First-principles data

Task: estimate the HISS result for a neutral Sn vacancy (site 2 of 3) in Sn3Ge8C3 in Cm (42-atom cell).
Answer: D(E) averaged from about 0.4 eV below to about 0.4 eV above EF 0.103 states/eV per atom

Task: estimate the PBEsol result for BaIr2Ga3 in Cmcm.
Answer: D(E) averaged from about 0.4 eV below to about 0.4 eV above EF 0.433 states/eV per atom

Q: What does OFR2 give for a neutral selenium vacancy (VSe) in trigonal TaSnS3Se in No. 156 (24 atoms per supercell)?
A: The D(E) averaged from about 0.4 eV below to about 0.4 eV above EF is 0.246 states/eV per atom.

Q: What does rev-vdW-DF2 give for cubic Pt7Sn in No. 225?
A: The D(E) averaged from about 0.4 eV below to about 0.4 eV above EF is 0.986 states/eV per atom.

Task: estimate the HSE06 result for tin on the cobalt site (SnCo) (6-fold site) in cubic Hf4Co7Ge6 in No. 229 (substituted fraction x = 1/14).
Answer: D(E) averaged from about 0.4 eV below to about 0.4 eV above EF 0.458 states/eV per atom

Q: What does PBEsol give for a neutral C vacancy (site 4 of 5) in HfZr3WC5 in R3m (30-atom cell)?
A: The D(E) averaged from about 0.4 eV below to about 0.4 eV above EF is 0.224 states/eV per atom.

Task: estimate the PBEsol result for triclinic Pt3Cu4Sn in No. 2.
Answer: D(E) averaged from about 0.4 eV below to about 0.4 eV above EF 0.351 states/eV per atom

Q: What does PBEsol give for orthorhombic Ti5Co6Ni in No. 71?
A: The D(E) averaged from about 0.4 eV below to about 0.4 eV above EF is 0.804 states/eV per atom, the Hill-averaged shear modulus GH is 69.53 GPa, the polycrystalline Young's modulus (Hill) is 187.5 GPa, the Poisson's ratio (Hill) is 0.348, the longitudinal acoustic velocity (polycrystalline average) is 6.330 km s⁻¹ and the polycrystalline transverse sound velocity is 3.054 km s⁻¹.

Task: estimate the r2SCAN+SOC result for Sr8Cu7Pd in Pmm2 (middle pair).
Answer: D(E) averaged from about 0.4 eV below to about 0.4 eV above EF 0.568 states/eV per atom

Q: What does HSE06 give for Zn substituting for Cu in Ca3Cu4Ga4 in I-43m (1 in 16)?
A: The D(E) averaged from about 0.4 eV below to about 0.4 eV above EF is 0.355 states/eV per atom.

Q: What does r²SCAN give for palladium on the platinum site (PdPt) (next to 6 Te) in rhombohedral Pt2Te3 in No. 166 (substituted fraction x = 1/16)?
A: The D(E) averaged from about 0.4 eV below to about 0.4 eV above EF is 0.326 states/eV per atom.

Q: What does PBEsol+SOC give for hexagonal TaVGe in No. 189?
A: The D(E) averaged from about 0.4 eV below to about 0.4 eV above EF is 0.739 states/eV per atom, the highest spin moment of any atom is 0.968 μB and the largest orbital moment magnitude on any atom is 0.015 μB.

Q: What does HSE06 give for a neutral Sn-on-Sc antisite in Sc3Cu4Sn2 in P31m (27-atom cell)?
A: The D(E) averaged from about 0.4 eV below to about 0.4 eV above EF is 0.392 states/eV per atom.

Task: estimate the r²SCAN result for barium on the lanthanum site (BaLa) (12-fold site) in monoclinic La2Sn5 in No. 10 (substituted fraction x = 1/8).
Answer: D(E) averaged from about 0.4 eV below to about 0.4 eV above EF 0.470 states/eV per atom

Task: estimate the r²SCAN result for trigonal In2AlPAs2 in No. 164.
Answer: D(E) averaged from about 0.4 eV below to about 0.4 eV above EF 0.411 states/eV per atom

Task: estimate the WC result for yttrium on the calcium site (YCa) in rhombohedral Ca2Pd3Ag in No. 166 (Y doping level: 25%).
Answer: D(E) averaged from about 0.4 eV below to about 0.4 eV above EF 0.430 states/eV per atom

Task: estimate the PBEsol result for a neutral Ag-on-Te antisite (next to 4 Ni) in AgNi5Te8 in I-4m2 (28-atom cell).
Answer: D(E) averaged from about 0.4 eV below to about 0.4 eV above EF 0.570 states/eV per atom

Q: What does PBEsol give for Al substituting for Zn in BaZnSn in P63/mmc (1 in 8)?
A: The D(E) averaged from about 0.4 eV below to about 0.4 eV above EF is 0.434 states/eV per atom.

Q: What does optPBE-vdW give for TaNb7N5 in Amm2?
A: The D(E) averaged from about 0.4 eV below to about 0.4 eV above EF is 0.539 states/eV per atom.

Task: estimate the r2SCAN+SOC result for cadmium on the magnesium site (CdMg) in orthorhombic MgZr2N3 in No. 62 (substituted fraction x = 1/8).
Answer: D(E) averaged from about 0.4 eV below to about 0.4 eV above EF 0.164 states/eV per atom

Q: What does optB88-vdW give for tetragonal Cs2IrBr5 in No. 123?
A: The D(E) averaged from about 0.4 eV below to about 0.4 eV above EF is 0.754 states/eV per atom, the DOS spin polarization near EF is -17.71 % and the highest spin moment of any atom is 0.364 μB.

Task: estimate the r²SCAN result for a neutral silver-on-magnesium antisite defect (AgMg) in tetragonal MgY2Ag5 in No. 139 (32 atoms per supercell).
Answer: D(E) averaged from about 0.4 eV below to about 0.4 eV above EF 0.484 states/eV per atom

Task: estimate the TM result for yttrium on the zirconium site (YZr) (11-fold site) in orthorhombic Zr4Sn in No. 74 (Y doping level: 12.5%).
Answer: D(E) averaged from about 0.4 eV below to about 0.4 eV above EF 1.141 states/eV per atom

Task: estimate the r²SCAN result for hexagonal MoN in No. 194.
Answer: D(E) averaged from about 0.4 eV below to about 0.4 eV above EF 0.410 states/eV per atom

Task: estimate the PBEsol result for sulfur on the nitrogen site (SN) in monoclinic In2Ga2NSb3 in No. 5 (substituted fraction x = 1/4).
Answer: D(E) averaged from about 0.4 eV below to about 0.4 eV above EF 0.128 states/eV per atom

Task: estimate the r²SCAN result for a neutral carbon vacancy (VC) (next to 1 Hf and 5 Nb) in triclinic HfNb5C4 in No. 2 (30 atoms per supercell).
Answer: D(E) averaged from about 0.4 eV below to about 0.4 eV above EF 0.498 states/eV per atom

Q: What does PBEsol give for a neutral hafnium-on-gallium antisite defect (HfGa) in rhombohedral Hf2GaC in No. 160 (28 atoms per supercell)?
A: The D(E) averaged from about 0.4 eV below to about 0.4 eV above EF is 0.461 states/eV per atom.

Task: estimate the HSE06 result for triclinic Rh3Al2Pt22 in No. 1 (two widely spaced dopants).
Answer: D(E) averaged from about 0.4 eV below to about 0.4 eV above EF 0.927 states/eV per atom

Q: What does r²SCAN give for ruthenium on the niobium site (RuNb) in A15 Nb3Pt in No. 223 (substituted fraction x = 1/24)?
A: The D(E) averaged from about 0.4 eV below to about 0.4 eV above EF is 0.995 states/eV per atom.

Task: estimate the PBEsol result for tin on the tantalum site (SnTa) (site 1 of 2) in tetragonal HfTa2MoC4 in No. 119 (Sn doping level: 6.25%).
Answer: D(E) averaged from about 0.4 eV below to about 0.4 eV above EF 0.356 states/eV per atom

Task: estimate the optB88-vdW result for copper on the molybdenum site (CuMo) in rhombohedral MoAl5 in No. 167 (substituted fraction x = 1/8).
Answer: D(E) averaged from about 0.4 eV below to about 0.4 eV above EF 0.307 states/eV per atom

Q: What does MVS give for a neutral palladium vacancy (VPd) in tetragonal PdAu2In in No. 123 (32 atoms per supercell)?
A: The D(E) averaged from about 0.4 eV below to about 0.4 eV above EF is 0.360 states/eV per atom.